Sr<sub>2</sub>LaNbO<sub>6</sub> (space group R-3) | hybrid DFT (HSE06) | formation energy from the elements: -3.16 eV atom⁻¹
BeMg<sub>3</sub>S<sub>2</sub>Te<sub>2</sub> (space group R3m) | DFT (r2SCAN) | formation energy from the elements: -1.17 eV atom⁻¹
ZnCuAg<sub>4</sub> (space group C2/m) | PET-MAD-S 1.6 (machine-learned potential) | formation energy from the elements: 0.04 eV atom⁻¹
Nb<sub>6</sub>C<sub>3</sub>N<sub>2</sub> (space group C2/m) | DFT (r2SCAN) | formation energy from the elements: -0.90 eV atom⁻¹
Mo8Al3B (space group P422) | hybrid DFT (HSE06) | formation energy from the elements: 0.01 eV atom⁻¹
Ca<sub>4</sub>Pt (space group Pm-3m) | vdW-DF3-opt2 | formation energy from the elements: -0.44 eV atom⁻¹
YAgTe<sub>2</sub> (space group P-3m1) | TM | formation energy from the elements: -0.93 eV atom⁻¹
BaSr<sub>2</sub>NiO<sub>4</sub> (space group C2/c) | GAM (remark: doubtful: it includes the strain energy of another functional's geometry) | formation energy from the elements: -1.81 eV atom⁻¹
Y<sub>3</sub>HfN<sub>4</sub> (space group Cmmm) | DFT-PBEsol | formation energy from the elements: -1.89 eV atom⁻¹
WRu<sub>3</sub>Si<sub>2</sub> (space group P4/mmm) | rev-vdW-DF2 (remark: doubtful: it includes the strain energy of another functional's geometry) | formation energy from the elements: -0.40 eV atom⁻¹
Sn2Mg2S3Se (space group Pmm2) | PET-MAD-S 1.6 (machine-learned potential) | formation energy from the elements: -0.81 eV atom⁻¹
CsRbCaBrI3 (space group Imm2) | MS-B86bl | formation energy from the elements: -1.74 eV atom⁻¹